Simulation summary

- amorphous oxide of In and Ga in the atomic ratio 3:1, O atom (bonded to 3 In; 3.89 Å from the defect) at an O vacancy (charge 0; the missing O was bonded to 3 In and 1 Ga; nearest metals In at 1.8 Å, In at 2.0 Å, Ga at 2.1 Å, In at 2.7 Å and Ga at 3.7 Å): HSE06 on r²SCAN geometries (remark: such values missed their lab check; a learned potential made the glass; it may ionize in a larger cell) ¹⁷O quadrupole coupling constant (C_Q) 5.21 MHz
- polar orthorhombic (Pca21) Hf0.5Zr0.5O2 with Al on 6.25% of the cation sites and F on 3.12% of the anion sites, stress-free, one quasi-random Hf15Zr15Al2O62F2 cell, uniform polarization reversal with the polar and spacer layers swapping roles: r²SCAN (remark: not checked against measurements) total energy change on polarization reversal with the dopant configuration frozen 24.2 meV per formula unit, P_sp (half the switching charge along c) 41.7 μC/cm²
- otherwise adsorbate-free Ge(001)-(2×1), reaction F* + H* → HF(g) (recombinative desorption) at facing atoms of two dimer rows (Ge-F and Ge-H), lateral cell area of 2.56 nm²: r²SCAN+rVV10 (remark: this method missed its lab check on barriers) barrier height 1.79 eV, E_b,rev referenced to the adsorbed products 0.79 eV
- rutile tin dioxide (No. 136), H(i)–Zn(Sn), charge 0, spin 1/2, about C1 symmetry, nucleus: Sn with 6 O at 2.05 to 2.08 Å, 4.85 Å from the atom with the most spin: HSE06 (remark: the isotropic part lacks core polarization) tin-119 hyperfine tensor eigenvalue with the smallest absolute value 10.2 MHz, principal ¹¹⁹Sn hyperfine coupling constant of intermediate magnitude 13.3 MHz, largest-magnitude principal value of the ¹¹⁹Sn hyperfine tensor 13.4 MHz
- wurtzite gallium nitride, H(i)–Mn(Ga), charge 0, spin 5/2, about C3v symmetry, nucleus: Ga with 4 N at 1.90 to 1.96 Å, 3.28 Å from the atom with the most spin, mean of 6 alike: r²SCAN on HSE06 geometries (remark: the isotropic part lacks core polarization; in a test radical the isotropic part was over 25% off the all-electron value) isotropic hyperfine parameter a(⁶⁹Ga) 17.4 MHz, ⁶⁹Ga anisotropic hyperfine parameter b (A∥ = a + 2b) 0.87 MHz
- β-Si3N4(0001) covered with NH2 (6.0 nm⁻²) and NH (6.0 nm⁻²), band of the skeletal bend at CH bonded to two C (the 3rd highest in wavenumber of 3 such; one mode per cell) at the reacting site after the step N-H* + SiPh(OMe)3 → N-SiPh(OMe)2* + MeOH, A_cell = 1.5 nm²: PBEsol (remark: not checked against measurements; the product may have lower forms; less sure, as it couples to atoms that were held; rough, from few k-points) infrared band strength per cell, summed over the two in-plane axes 0.1 km/mol
- clean NiSi(010) surface (indexed in Pnma with b as the shortest axis), C atom (bonded to 2 H and 2 C; one of 2 alike) of intact adsorbed BuSH, 0.89 nm⁻² coverage: r²SCAN ΔSCF on r²SCAN+rVV10 geometries (remark: its lab check passed, but had no case like this; the thin slab distorts; the surface is metastable, as it has a lower form; at best metastable, as a reacted form is lower; the hole is probably overscreened in this small cell) C 1s BE (vs. E_F, one-point calibration to experiment) 285.06 eV
- gaseous GaF3(PMe3), name: trifluoro(trimethylphosphine)gallium: G0W0@ωB97X-D3(BJ)//ωB97X-D3(BJ) (remark: not checked against measurements) ionization energy of occupied level 2, counted from the highest, degenerate levels grouped 13.2 eV, ionization energy of occupied level 3, counted from the highest, degenerate levels grouped 13.5 eV, ionization energy of occupied level 4, counted from the highest, degenerate levels grouped 14.0 eV, ionization energy of occupied level 5, counted from the highest, degenerate levels grouped 14.3 eV, ionization energy of occupied level 6, counted from the highest, degenerate levels grouped 15.1 eV, ionization energy of occupied level 7, counted from the highest, degenerate levels grouped 15.6 eV
- pre-reaction complex for the gas-phase abstraction reaction RhH(CO)4 + Cl → Rh(CO)4 + HCl, total electron spin 1/2: PBE0-D3(BJ)//ωB97X-D3(BJ) (remark: not checked against measurements) enthalpy at 298 K with respect to the infinitely separated reactants -100.0 kJ mol⁻¹
- transition state for diffusion of H into the Si/Ti-terminated C54-TiSi2(131) surface, axes a < b < c, 1.4 H atoms/nm², between its most stable site on the surface and that up to 2.15 Å deep: rev-vdW-DF2 H height above the topmost atoms of the clean surface -1.30 angstrom, d_min(H–Si) 1.70 angstrom, d_min(H–Ti) 1.90 angstrom, H Bader charge -0.54 e
- gaseous Cr(CO)6, name: hexacarbonylchromium: PBE0-D3(BJ)//ωB97X-D3(BJ) electron affinity E(optimized neutral) − E(optimized anion) 0.58 eV
- hexagonal boron nitride, H(i)–Mg(B), at the measured lattice, charge 0, atom: N with 1 H at 1.02 Å, 2 B at 1.45 Å and 1 Mg at 2.10 Å, 1.0 Å from the defect: r²SCAN ground-state Bader charge of N -2.02 e, defect-induced change in the Bader charge on nitrogen 0.20 e